Simulation summary

| compound | space group | system | method | remark | result |
|---|---|---|---|---|---|
| cesium tin lead bromide (Cs2SnPbBr6) | P4/m | - | DFT-LDA | doubtful: it includes the strain energy of another functional's geometry | mixing energy relative to CsPbBr3 and CsSnBr3 in the P4/mbm structure 0.900 meV atom⁻¹ |
| BaMgPdAl | R3m | (11-20) surface, 8.9 Å film | GGA-PBEsol | - | workfunction 3.1 eV |
| lutetium indium oxide (LuInO3) | Pnma | - | GGA-PBEsol | - | average volume per atom 13 A^3/atom |
| tantalum niobium germanide (Ta2NbGe2) | P4/mbm | (100) slab, 3.4 Å film | WC | - | density of states N(E) averaged over approximately EF ± 0.2 eV 1.062 states/eV per atom |
| hafnium titanium molybdenum nitride (HfTi2MoN4) | P-3m1 | (11-20) slab, 7.3 Å film | HSE | doubtful: it includes the strain energy of another functional's geometry | E_surf 2.3 J m-2 |
| Cd2ZnHg3S3Se3 | Cm | - | SOGGA11-X | - | photon energy at which the absorption coefficient reaches 10 μm⁻¹ 3.238 eV; R(589 nm) 17.96 %; optical constant n at 589 nm 2.471; 589 nm extinction coefficient 0.000; optical constant n at 193 nm 2.290; 193 nm extinction coefficient 0.988 |
| Pb3CdS2Se2 | R-3m | - | N12 | doubtful | CBM effective mass 0.25 mₑ |
| vanadium molybdenum silicide (V2MoSi) | P42/mmc | Si_V⁰ defect, 32-atom cell | GGA-PBEsol | doubtful: the average over energy may be far from the value at the Fermi level itself, and can even change the other way | density of states N(E) averaged over approximately EF ± 0.4 eV 0.659 states/eV per atom |
| potassium sodium oxide (KNaO) | Cmmm | - | GGA-PBEsol | - | mixing energy relative to K2O and Na2O in the P42/mnm structure 12.24 meV atom⁻¹ |
| Ni-Au-Al compound Ni4AuAl3 | P4/mmm | V_Au⁰ defect, 32-atom cell | GGA-PBEsol | doubtful: the average over energy may be far from the value at the Fermi level itself, and can even change the other way | density of states N(E) averaged over approximately EF ± 0.4 eV 0.486 states/eV per atom |
| (311) L12 TaIr3 surface | - | 7.0 Å film | MS-PBEl | doubtful: it includes the strain energy of another functional's geometry | E_surf 3.7 J m-2 |
| Pt-Ni compound Pt5Ni6 | P1 | - | HSEsol | - | density of states N(E) averaged over approximately EF ± 0.4 eV 0.324 states/eV per atom; degree of spin polarisation around EF -31.38 %; largest local spin magnetic moment μ_spin 1.211 μB |
| MgCu2V2O8 | C2/m | Hf substituting for V, 1 in 4 | r²SCAN | not the ground state; doubtful: it includes the strain energy of another functional's geometry | substitutional energy -1.6 eV |
| 1T-HfS2 | - | - | r²SCAN+D3(BJ) | - | average volume per atom 22 A^3/atom |
| CrIr3 | Pm-3m | Si substituting for Cr, 1 in 8 | PBEsol+DMFT | - | largest paramagnetic-state d-shell local moment at long times 1.187 μB; instantaneous d-shell moment (maximum over sites) 2.328 μB |
| C15 TiCo2 | Fd-3m | Pb_Ti defect, 1 in 8 | HSE | - | density of states N(E) averaged over approximately EF ± 0.4 eV 0.834 states/eV per atom |